Simulation summary

According to DSH, tetragonal SrMgS2 in P4/mmm has a theoretical bandgap energy of 3.13 eV.
According to PBEsol, orthorhombic ScWN3 in Pmc21 has a bulk modulus of 187 GPa.
At the OFR2 level, tetragonal Ca4SbAs in P4/mmm shows a V/N of 30.0 Å³ per atom.
At the SevenNet-l3i5 (machine-learned potential) level, cubic HgInI in F-43m shows a formation energy per atom of -0.24 eV atom⁻¹.
According to r2SCAN, NaAg3ZrS4 in P-43m has a formation energy per atom of -0.91 eV atom⁻¹.
According to PET-OMat-S (machine-learned potential), tetragonal ZrRuAg2 in P4/mmm has a formation energy per atom of -0.11 eV atom⁻¹.
According to WC, RbK5P2 in P3m1 has a theoretical bandgap energy of 0.18 eV.
At the PBEsol level, tetragonal CsRbCa2Sb2 in P4mm shows a V/N of 40.9 Å³ per atom.
According to r²SCAN+D3(BJ)-ATM+SOC, tetragonal BaGaAlSe4 in P4/nbm has a theoretical bandgap energy of 2.25 eV.
At the PBEsol level, monoclinic Pd3PtGe in Pm shows a V/N of 15.6 Å³ per atom.
According to vdW-DF-C09, Sc2Hf2O5Se2 in I4/mmm has a CBM effective mass of 0.58 m_0.
At the r²SCAN-L level, cubic AlAsO4 in F-43m shows a formation energy per atom of -1.98 eV atom⁻¹. Experiment gives AlAsO4 (P3121) a formation enthalpy of -1431.1 kJ/mol (298.15 K).
According to HSE06, orthorhombic Cs3RbI4 in Cmmm (in the Cs3RbBr4 lattice) has a theoretical bandgap energy of 5.15 eV.
According to rev-vdW-DF2, SiF4 in I-43m (remark: without LO-TO splitting) has a highest phonon wavenumber at q = 0 (without LO–TO splitting) of 943 cm⁻¹.
At the HISS level, tetragonal LaRh2Si2N in I4/mmm (+3% (100) biaxial strain) shows a V/N of 16.0 Å³ per atom.
According to r2SCAN, tetragonal Co4Rh in I4/m (under biaxial strain of +2% in the (001) plane, other dimensions fixed) has a frequency of the lowest Γ-point optical mode (negative values denote imaginary frequencies) of 164.3 cm⁻¹.
At the r2SCAN level, orthorhombic TiSiO4 in Cmmm shows a D_calc of 4.261 g/cm^3, an average nearest-neighbor distance of 1.821 angstrom, an a-axis length of 6.221 angstrom, a unit cell dimension b of 6.290 angstrom, a length of lattice vector c of 2.788 angstrom and a mean Ti-site bond distance (CN = 6) of 1.941 angstrom.
According to r2SCAN, Ti2NbC2Si in P63mc has a D_calc of 5.431 g/cm^3, an average nearest-neighbor distance of 2.232 angstrom, an a-axis length of 3.086 angstrom, a length of lattice vector c of 17.85 angstrom and a mean Nb-site bond distance (CN = 3) of 2.172 angstrom.
At the r2SCAN level, Bi2Sb4O8Se in P-1 (on the lattice of Bi2Sb4O8S) (remark: without LO-TO splitting) shows a highest phonon wavenumber at q = 0 (without LO–TO splitting) of 693 cm⁻¹.
At the PBE0 level, ScZnAlO4 in R3m (-2.4% uniaxial strain along [0001]) shows a theoretical bandgap energy of 5.89 eV.
At the r2SCAN level, HfTa3Si2 in Fmm2 shows an electron-phonon interaction constant lambda of 0.436 and an electronic MFP λe (T = 300 K) of 4.468 nm.
According to HISS+SOC, tetragonal MgZn2Se3 in P-4m2 has a theoretical minimum direct band gap of 2.992 eV.
According to PBEsol, cubic NaCaCdP in F-43m has a bulk modulus of 40 GPa.
According to r2SCAN, Cu2CdSnS2Se2 in C2 (+1.5% biaxial strain in the (001) plane) has a largest S–ligand distance in the first coordination shell of 2.568 angstrom and an out-of-plane strain ε⊥ for the (001) orientation of -1.670 %.
According to SOGGA11, In2Sn in C2/m has a formation energy per atom of -0.04 eV atom⁻¹.
At the r2SCAN level, wurtzite-stannite Cu2CdSiSe4 (uniaxially strained by +1% along [010]) shows a total energy per atom referenced to zero strain of 0.472 meV/atom and an axial stress under uniaxial loading (tensile positive) of 0.677 GPa.
According to rVV10, Ge3O4 in P21/c has a frequency of the lowest Γ-point optical mode (negative values denote imaginary frequencies) of 95.80 cm⁻¹.
According to r2SCAN, Ba2As2O7 in Imma has a D_calc of 6.174 g/cm^3, an average nearest-neighbor distance of 1.959 angstrom, an a-axis length of 7.427 angstrom, a unit cell dimension b of 10.13 angstrom, a length of lattice vector c of 7.668 angstrom and an average distance from As to its 6 nearest neighbors of 1.910 angstrom.
According to HSE06, HgInPTe in R3m (+3% biaxial strain in the (10-10) plane) has a total energy per atom referenced to zero strain of 15.61 meV/atom and a mean in-plane stress σ∥ (positive = tensile) of 2.719 GPa.
According to MACE-MPA-0 (machine-learned potential), hexagonal Li6InSn in P-6m2 has a V/N of 19.0 Å³ per atom.
At the r2SCAN level, hexagonal Mg3ZnO4 in P-6m2 (uniaxially strained by +2% along [11-20]) shows an average strain perpendicular to the loading direction of -0.789 %.
According to r2SCAN, SbGa2Al2N5 in R3m (remark: doubtful) has a frequency of the lowest Γ-point optical mode (negative values denote imaginary frequencies) of 34.16 cm⁻¹.